Calculated properties

Pd$_3$AsSe$_2$S$_3$ (P2$_1$2$_1$2$_1$) / DFT-r2SCAN / G 30 GPa / modulus of elasticity 77 GPa
AlPtPa(331) slab (F$\bar{4}$3m) / DFT-r2SCAN / surface formation energy 1.53 J/m2
Co$_3$MnSc$_2$ (R$\bar{3}$m) / DFT-r2SCAN / net magnetization 1.06 μB/atom
Ru$_3$Ti$_2$Hf(11$\bar{2}$0) slab (P$\bar{3}$m1), sites: 2 / RPA, on RPBE's structures / RPA adsorption energy of CO -1.85 eV
CaSiO$_3$ (I4/mcm) / DFT-r2SCAN / net magnetization 0.00 μB/atom
KSc8Ta4C8Cl8 (R-3m) / DFT-r2SCAN / G 36 GPa / modulus of elasticity 89 GPa
CoScSi (P4/nmm) / DFT-r2SCAN (remark: the magnetic order is undecided) / net magnetization 0.00 μB/atom
K16Zn8OTe15 (Pmn21) / r²SCAN+rVV10 / calculated minimum direct band gap 2.36 eV
Mn$_6$Ge (C2/m) / DFT-r2SCAN / net magnetization 0.00 μB/atom
SbO$_5$As (P2$_1$2$_1$2$_1$) / DFT-HSE06 / calculated minimum direct band gap 4.11 eV / calculated E$_{gap}$ with SO coupling 4.09 eV
Sc$_2$CdSeS$_3$(01$\bar{1}$5) slab (R$\bar{3}$m) / r²SCAN+rVV10 / surface formation energy 0.84 J/m2
RaBi2Te4 (Pnma) / r²SCAN+rVV10 / volume 37.7 Å3/atom
PdTa$_2$Te$_4$ (P$\bar{3}$m1) / r²SCAN+rVV10 / K$_0$ 49 GPa
C15 Cr$_2$Hf(211) slab / DFT-r2SCAN / surface formation energy 2.27 J/m2
GeTa$_2$O$_6$ (P$\bar{1}$) / r²SCAN+rVV10 / area-weighted mean surface energy from the Wulff construction 0.94 J/m2 / largest {hkl} Wulff area fraction 29 % / flatness of the Wulff construction 1.16 / elongation of the equilibrium crystal shape 1.04 / equilibrium crystal shape (ECS) sphericity Ψ 0.90 / formation energy of a 5 nm nanoparticle -2.618 eV atom⁻¹
Ba$_3$Ge$_2$Se$_2$ (P2/c) / DFT-r2SCAN / mass density 4.61 g/cm3 / energy relative to the most stable decomposition products 111 meV atom⁻¹ / cohesive energy (E$_{coh}$) 4.23 eV atom⁻¹